First-principles data

Crystal & Space group & System & Method & Remark & Result \\
\hline
Sr3Sc2N4 & C2/c & neutral missing N atom, N-rich & r2SCAN meta-GGA & - & energy of formation 3.96 eV \\
Ta3V10S24 & Cm & - & r2SCAN meta-GGA & the magnetic order is undecided & net magnetic moment μ 0.08 μB/atom \\
NaMgSCl & Pnma & - & SCAN & - & crystal density 2.16 g/cm³ \\
NiRuGa2 & P4/mmm & - & r2SCAN meta-GGA & - & ΔH_f -0.40 eV per atom \\
YAl3C3 & Pbca & - & r2SCAN meta-GGA & - & mean atomic volume 12.5 Å3/atom \\
NaMoSe2 & P-1 & - & HSE06+D3 & - & theoretical bandgap 1.29 eV \\
Sc2Nb2F13 & P-1 & (001) surface & r2SCAN meta-GGA & - & specific surface energy 0.47 J/m² \\
LiIrPt3Zn3 & R-3m & - & r2SCAN meta-GGA & - & ΔH_f -0.52 eV per atom \\